First-principles data

## tetragonal MgMn₃Te₄ (P4̄m2)
r2SCAN+rVV10 shifted to the HSE06 gap results
RI at 589 nm (polarization ⊥ c): 2.63
refractive index along the c axis at 589 nm: 2.59

## V4O7F5 (P1)
r2SCAN+U shifted to the HSE06 gap results
index of refraction at 589 nm for light polarized 30° from the c-axis: 2.09
index of refraction at 44° to the b-axis for a wavelength of 589 nm: 2.19
index of refraction at 25° to the a-axis for a wavelength of 589 nm: 2.40